Computed values

We ran r2SCAN on Zr2Ti3Rh (space group R-3m) and found that its distance between the nearest titanium and rhodium atoms is 2.58 Å and its shortest Zr–Zr bond length is 2.99 Å.
We ran r²SCAN+rVV10 on La3AuN (lanthanum gold nitride) (space group Ima2) and found that its distance between the nearest lanthanum and nitrogen atoms is 2.56 Å and its distance between the nearest lanthanum and gold atoms is 2.97 Å.
We ran r2SCAN on the Y-Ru-Ir compound YRuIr (space group Imma) and found that its shortest Ru–Ru bond length is 2.58 Å, its distance between the nearest ruthenium and iridium atoms is 2.67 Å and its distance between the nearest yttrium and iridium atoms is 3.06 Å.
When RaAg6Se4 (radium silver selenide) (space group I4/mmm) is calculated with r2SCAN, the distance between the nearest silver and selenium atoms is 2.76 Å and the distance between the nearest radium and selenium atoms is 3.54 Å.
When the Ca-Pd-Ag compound Ca5Pd6Ag (space group Immm) is calculated with r2SCAN, the distance between the nearest calcium and palladium atoms is 2.86 Å and the distance between the nearest palladium and silver atoms is 2.91 Å.
When SrCu(CO3)2 (space group P-1) is calculated with r²SCAN+U, the distance between the nearest carbon and oxygen atoms is 1.26 Å, the distance between the nearest copper and oxygen atoms is 1.95 Å and the distance between the nearest strontium and oxygen atoms is 2.52 Å.
We ran r2SCAN on Ti8NiPd3 (space group P4/mmm) and found that its distance between the nearest titanium and nickel atoms is 2.62 Å and its distance between the nearest titanium and palladium atoms is 2.73 Å.
When the La-Fe-Al compound LaFe4Al (space group Cmmm) is calculated with r2SCAN, the shortest Fe–Fe bond length is 2.48 Å, the distance between the nearest iron and aluminum atoms is 2.61 Å and the distance between the nearest lanthanum and iron atoms is 2.98 Å.
When the V-Ni-Rh compound VNi5Rh6 (space group Immm) is calculated with r2SCAN, the distance between the nearest nickel and rhodium atoms is 2.57 Å and the distance between the nearest vanadium and rhodium atoms is 2.57 Å.
When Fe2NiZnN (iron nickel zinc nitride) (space group Cmmm) is calculated with r2SCAN, the distance between the nearest iron and nitrogen atoms is 1.89 Å, the distance between the nearest nickel and nitrogen atoms is 1.90 Å and the distance between the nearest nickel and zinc atoms is 2.59 Å.
We ran r2SCAN on LaMg4Ge2 (lanthanum magnesium germanide) (space group P42/mnm) and found that its distance between the nearest magnesium and germanium atoms is 2.77 Å and its distance between the nearest lanthanum and germanium atoms is 3.26 Å.
When KAu4In6 (space group P-6m2) is calculated with r2SCAN, the distance between the nearest gold and indium atoms is 2.82 Å and the distance between the nearest potassium and indium atoms is 3.55 Å.
We ran r²SCAN+U on Ce2U2O7 (space group Fd-3m) and found that its distance between the nearest uranium and oxygen atoms is 2.25 Å and its distance between the nearest cerium and oxygen atoms is 2.41 Å.
When C2H4K2N8O2 (space group P21/c) is calculated with r²SCAN+rVV10, the distance between the nearest oxygen and hydrogen atoms is 0.99 Å, the shortest N–N bond length is 1.31 Å, the distance between the nearest carbon and nitrogen atoms is 1.34 Å and the distance between the nearest potassium and oxygen atoms is 2.74 Å.
We ran r2SCAN on Pb4Pt2Sb2O13 (space group Imm2) and found that its distance between the nearest antimony and oxygen atoms is 1.98 Å, its distance between the nearest platinum and oxygen atoms is 2.01 Å and its distance between the nearest lead and oxygen atoms is 2.29 Å.
When K2IrCl6 (potassium iridium chloride) (space group Fm-3m) is calculated with r²SCAN+rVV10, the distance between the nearest iridium and chlorine atoms is 2.32 Å and the distance between the nearest potassium and chlorine atoms is 3.40 Å.
When TlHgGaCl4 (space group C2/m) is calculated with r²SCAN+rVV10, the distance between the nearest gallium and chlorine atoms is 2.18 Å, the distance between the nearest thallium and chlorine atoms is 3.25 Å and the distance between the nearest mercury and chlorine atoms is 3.27 Å.
When CeCoAl4 (space group Pmma) is calculated with r2SCAN, the distance between the nearest cobalt and aluminum atoms is 2.30 Å and the distance between the nearest cerium and cobalt atoms is 2.94 Å.
We ran r²SCAN+rVV10 on C2H10Cl2N2O (space group P21/c) and found that its distance between the nearest hydrogen and oxygen atoms is 0.98 Å, its distance between the nearest hydrogen and nitrogen atoms is 1.04 Å, its distance between the nearest carbon and hydrogen atoms is 1.09 Å and its distance between the nearest hydrogen and chlorine atoms is 1.95 Å.
When BiAuO2 (bismuth gold oxide) (space group P63/mmc) is calculated with r2SCAN, the distance between the nearest gold and oxygen atoms is 2.01 Å and the distance between the nearest bismuth and oxygen atoms is 2.39 Å.
When AgCu6VMo5O24 (space group P1) is calculated with r²SCAN+U, the distance between the nearest vanadium and oxygen atoms is 1.62 Å, the distance between the nearest molybdenum and oxygen atoms is 1.71 Å, the distance between the nearest copper and oxygen atoms is 1.90 Å and the distance between the nearest silver and oxygen atoms is 2.23 Å.
When K2CaAs2O7 (space group P21/c) is calculated with r2SCAN, the distance between the nearest arsenic and oxygen atoms is 1.66 Å, the distance between the nearest calcium and oxygen atoms is 2.32 Å and the distance between the nearest potassium and oxygen atoms is 2.75 Å.
When ordered Sr3In1.5Al0.5 (space group P21/m) is calculated with r2SCAN, the distance between the nearest strontium and aluminum atoms is 3.19 Å, the distance between the nearest strontium and indium atoms is 3.34 Å and the shortest In–In bond length is 3.48 Å.
We ran r2SCAN on the La-Pt-Zn-Ga compound LaPt2ZnGa (space group I-4m2) and found that its distance between the nearest platinum and gallium atoms is 2.56 Å, its distance between the nearest platinum and zinc atoms is 2.56 Å and its distance between the nearest lanthanum and platinum atoms is 3.23 Å.